Calculated properties

When a neutral vacant Sn site (next to 6 Te) in trigonal Sn2GeSeTe2 (No. 156) (24-atom cell, μi = μi(pure element)) is calculated with PBEsol (remark: doubtful), the formation energy is 0.80 eV. We ran PET-OMat-S (machine-learned potential) on monoclinic Ti2GeSi3 (No. 5) and found that its atomic volume is 14.6 Å³/atom. When monoclinic ScBiSb2Te6 (No. 6) is calculated with HSE06 (remark: doubtful: it includes the strain energy of another functional's geometry), the mixing energy relative to BiSbTe3 and ScSbTe3 in the P2/m structure is -18.91 meV per atom. We ran HSE06 on rhombohedral CoNi3O6 (No. 146) and found that its calculated electronic band gap is 0.00 eV.